Q: What does transition-state theory on ωB97M-V//r²SCAN+rVV10 give for the reaction [C8H18O3P]* + Mo(CO)6 → [C8H18O3P]Mo(CO)5* + CO at a full inhibitor layer of octylphosphonic acid (bound by OctPO3H2 + OH* → PC8H18O3* + H2O; 4.1 per nm²), less one molecule per cell, on amorphous SiO2 with 4.1 OH per nm² (1.45 nm² cell, gas at 10 Pa) (remark: not checked against measurements; an unconfirmed saddle; one patch of a glass that a learned potential made; the reference layer relaxed to a lower form; the separated products may be too high; the slab has a lower form; with estimated vibrations)?
A: The log10 of the net rate per site in s⁻¹, ignoring competing reactions (150 °C) is -18.3, the log10 of the net rate per site in s⁻¹, ignoring competing reactions (250 °C) is -14.9 and the log10 of the net rate per site in s⁻¹, ignoring competing reactions (350 °C) is -12.6.

Q: What does optB88-vdW//r²SCAN+rVV10 give for the reaction Hf(MeCp)2Me(OMe) → Hf(MeCp)2(OMe)* + Me* (Hf(MeCp)2Me(OMe) = methoxo(methyl)bis(methylcyclopentadienyl)hafnium) at a full inhibitor layer of aniline (bound by aniline → C6H6N* + ½ H2; 2.7 per nm²), less one molecule per cell, on bare W(110) (1.48 nm² cell) (remark: not checked against measurements; a product has no bond to the surface, and might desorb)?
A: The reaction energy (from the separated reactants to the adsorbed products) is -0.70 eV.

Task: estimate the rev-vdW-DF2//r²SCAN+rVV10 result for the reaction N-H* + NiCp2 → N-Ni(C5H5)* + CpH (NiCp2 = bis(cyclopentadienyl)nickel) on non-crystalline Si3N4 with 4.3 surface NH2 and 4.3 surface NH per square nanometer (A = 1.16 nm² per cell) (remark: r2SCAN+rVV10 missed its lab check on barriers; a lower path may exist; a spin crossing wasn't calculated; its edge-sharing tetrahedra may be unusually reactive; one patch of a glass that a learned potential made; the slab has a lower form).
Answer: activation barrier (from the adsorbed state) 1.14 eV and transition-state energy (relative to the separated reactants) 0.52 eV

Q: What does transition-state theory on optB88-vdW//r²SCAN+rVV10 give for the reaction HfCl4 → HfCl3* + Cl* at a full inhibitor layer of CF3C2H4SH (bound by CF3C2H4SH → C3H4SF3* + ½ H2; 5.7 per nm²), less one molecule per cell, on clean Ru(0001) surface (1.57 nm² supercell, gas pressure 10 Pa) (remark: not checked against measurements; from a constrained structure, not a true saddle; the inhibitors move aside, over an unknown barrier; the reference layer relaxed to a lower form; the top may be a constrained point on the way into the layer; with estimated vibrations)?
A: The log10 of the rate constant of the reaction from the adsorbed state in s⁻¹ (250 °C) is 1.9.

Q: What does transition-state theory on r²SCAN+rVV10 give for the reaction MoO2Cl2 → MoO2Cl* + Cl* at a full inhibitor layer of (dimethylamino)trimethylsilane (bound by SiMe3(NMe2) + F* → C2H6N* + SiC3H9F; 2.5 per nm²), less one molecule per cell, on a-HfO2 (F coverage: 6.7 nm⁻²) (1.19 nm² supercell, gas pressure 10 Pa) (remark: not checked against measurements; one patch of a glass that a learned potential made; the product can fall back, so it assumes a further step that takes 1 s; the slab has a lower form; with estimated vibrations)?
A: The log10 of the net rate per site in s⁻¹, ignoring competing reactions (250 °C) is -3.1, the log10 of the net rate per site in s⁻¹, ignoring competing reactions (400 °C) is -5.3 and the log10 of the net rate per site in s⁻¹, ignoring competing reactions (550 °C) is -6.7.

Task: estimate the transition-state theory on optB88-vdW//r²SCAN+rVV10 result for the reaction C2F3O2* + H2O → CF3COOH + OH* at a full inhibitor layer of CF3COOH (bound by CF3COOH → C2O2F3* + ½ H2; 6.1 per nm²) on bare Cu(111) (1.48 nm² cell, gas at 10 Pa) (remark: r2SCAN+rVV10 missed its lab check on layers' densities and losses; includes a rearrangement of the surface).
Answer: Arrhenius activation energy of the reaction from the adsorbed state (250 °C) 0.69 eV and log10 of the rate constant of the reaction from the adsorbed state in s⁻¹ (250 °C) 6.5

Task: estimate the r²SCAN+rVV10 result for dicarbonyl(cyclopentadienyl)(ethyl)ruthenium adsorbed on a full inhibitor layer of butanethiol (bound by BuSH → C4H9S* + ½ H2; 5.6 per nm²), less one molecule per cell, on bare TiN(100) surface (A = 1.78 nm² per cell) (remark: its electronic state is in doubt; the reference layer relaxed to a lower form).
Answer: shortest distance from the molecule's Ru to an inhibitor's H 3.01 Å, height of the precursor's Ru above the undisturbed layer's top heavy atom 2.7 Å and net Bader charge of the adsorbed molecule 0.01 e

Task: estimate the transition-state theory on ωB97M-V//r²SCAN+rVV10 result for the reaction MoO2Br* + H2 → MoHOBr(OH)* on amorphous Al2O3 with 7.2 OH/nm², functionalized by O-H* + MoO2Br2 → O-MoO2Br* + HBr (1.11 nm² supercell, gas pressure 10 Pa) (remark: not checked against measurements; one patch of a glass that a learned potential made; the product can fall back, so it assumes a further step that takes 1 s; the slab has a lower form; with estimated vibrations).
Answer: log10 of the net rate per site in s⁻¹, ignoring competing reactions (150 °C) -18.2, log10 of the net rate per site in s⁻¹, ignoring competing reactions (250 °C) -14.9, log10 of the net rate per site in s⁻¹, ignoring competing reactions (350 °C) -14.2 and log10 of the net rate per site in s⁻¹, ignoring competing reactions (450 °C) -13.8

Task: estimate the HSE06-D3(BJ)//r²SCAN+rVV10 result for the reaction N-H* + Hf(NMe2)4 → N-Hf(NMe2)3* + HNMe2 (Hf(NMe2)4 = tetrakis(dimethylamido)hafnium) at a full inhibitor layer of butanethiol (bound by BuSH + NH2* → C4H9S* + NH3; 3.4 per nm²), less one molecule per cell, on Si(100)-(2×1), with one NH2 and one H on each dimer, and every NH2 on the same side of the row (1.18 nm² cell) (remark: not checked against measurements; an unconfirmed saddle).
Answer: transition-state energy (relative to the separated reactants) 0.07 eV and activation barrier (from the adsorbed state) 0.94 eV

Q: What does transition-state theory on optB88-vdW//r²SCAN+rVV10 give for the reaction Hf(NMe2)4 → Hf(NMe2)3* + NMe2* (Hf(NMe2)4 = tetrakis(dimethylamido)hafnium) at a full inhibitor layer of aniline (bound by aniline → C6H6N* + ½ H2; 3.4 per nm²) on bare W-terminated (0001) surface of WC (0.88 nm² supercell, gas pressure 10 Pa) (remark: not checked against measurements; crowded by its periodic images; from a constrained structure, not a true saddle; the layer has a lower form; with estimated vibrations)?
A: The log10 of the rate constant of the reaction from the adsorbed state in s⁻¹ (250 °C) is -56.3.

Q: What does HSE06-D3(BJ)//r²SCAN+rVV10 give for the reaction MoH(C5H5)2* + H2 → MoH2(C5H5)2* + H* (with that H on an atom that held the fragment, and then MoC10H12 leaves to the gas) on amorphous Ta2O5 carrying chemisorbed O-MoH(C5H5)2* (from MoCp2H2 + O-H*, H2 eliminated), 4.7 OH per nm² (A = 1.27 nm² per cell) (remark: not checked against measurements; one patch of a glass that a learned potential made; the precursor's own reaction is doubtful; the slab has a lower form)?
A: The reaction energy (from the separated reactants to the adsorbed products) is -0.49 eV, the reaction energy (from the separated reactants to the separated products) is 1.10 eV and the desorption energy of the gaseous product is 1.59 eV.

Q: What does r²SCAN+rVV10 give for the reaction O-H* + MoO2Cl2 → O-MoO2Cl* + HCl at a full inhibitor layer of butylphosphonic acid (bound by BuPO3H2 + OH* → PC4H10O3* + H2O; 1.4 per nm²), less one molecule per cell, on W native oxide, modeled as a-WO3 with 4.1 OH/nm² (A = 1.46 nm² per cell) (remark: not checked against measurements; one patch of a glass that a learned potential made)?
A: The reaction energy (from the separated reactants to the adsorbed products) is -0.48 eV and the reaction energy (from the separated reactants to the separated products) is -0.23 eV.

Task: estimate the transition-state theory on rev-vdW-DF2//r²SCAN+rVV10 (no better than guessing on published processes) result for the initial uptake of MoO2Cl2 with no inhibitor on Mo(110)-(2×1)-O (0.5 ML, threefold hollows) vs. amorphous HfO2 with 6.7 OH nm⁻² (10 Pa precursor partial pressure) (remark: this method missed its lab check on sticking probabilities; first steps on ideal surfaces, not a film's selectivity; one patch of a glass that a learned potential made; the limits are for a further step that takes 1 s or no time; this approach missed its lab check on selectivity; uptake on O-covered Mo may be too high).
Answer: lower limit of log10 of the uptake rate on O-covered Mo over that on HfO2 (550 °C) -3.1 and upper limit of log10 of the uptake rate on O-covered Mo over that on HfO2 (550 °C) 0.4

Q: What does r²SCAN+rVV10 give for the reaction Mo(NtBu)2(NMe2)* + H2 → MoH(NtBu)(NHtBu)(NMe2)* on wurtzite CoO(0001) with 5.7 bridging OH per nm² (a model of cobalt's native oxide), carrying the product of O-H* + Mo(NtBu)2(NMe2)2 → O-Mo(NtBu)2(NMe2)* + HNMe2 (A = 1.40 nm² per cell) (remark: the reference surface relaxed to a lower form)?
A: The Bader charge of the reacting Mo atom at the transition state is 2.35 e and the Bader charge of the reacting N atom at the transition state is -1.16 e.

Q: What does transition-state theory on r²SCAN+rVV10 give for HfCl4 adsorbed on a full inhibitor layer of (dimethylamino)trimethylsilane (bound by SiMe3(NMe2) → SiC5H14N* + ½ H2; 2.0 per nm²) on clean β-Mo2N-type tetragonal W2N(001) (A = 1.46 nm² per cell) (remark: not checked against measurements; its electronic state is in doubt; the slab has a lower form; with estimated vibrations)?
A: The log10 of the prefactor of molecular desorption in s⁻¹ (250 °C) is 18.6.

Task: estimate the rev-vdW-DF2//r²SCAN+rVV10 result for MoF6 adsorbed on (0001) facet of wurtzite-type ZnO bearing 5.6 bridging hydroxyl (OH) groups per square nanometer (A = 1.08 nm² per cell) (remark: not checked against measurements; includes a rearrangement of the surface; the polar slab has an unscreened field).
Answer: molecular adsorption energy (negative if bound) -2.82 eV